First-principles data

Calculations on MnHgCoF6 (P42nm) with DFT-r2SCAN yield a largest spin moment on one atom of 4.630 μB. With DFT-r2SCAN, we obtain for Mn₂AgSnTe₄ (I4̄2m) a largest spin moment on one atom of 4.288 μB.